B2 RuSi(110) / r2SCAN / surface energy per unit area 1.68 J/m²
monoclinic Cd3 In1 Mg6 in P21/m / r2SCAN / magnetic moment per atom 0.00 μB per atom
Co9Ge4B2 in I-42m / r²SCAN+DMFT at 600 K with a fixed double counting, paramagnetic, with an assumed rate for phonons (remark: with mostly assumed scattering) / electrical resistivity at 600 K from dynamical mean-field theory 96 micro-ohm cm / S(600 K) from paramagnetic DMFT -20 μV/K
half-Heusler VCoSb / r²SCAN+DMFT at 600 K with a fixed double counting, paramagnetic, with an assumed rate for phonons / electrical resistivity at 600 K from dynamical mean-field theory 203 micro-ohm cm / thermopower at 600 K from DMFT -47.8 μV/K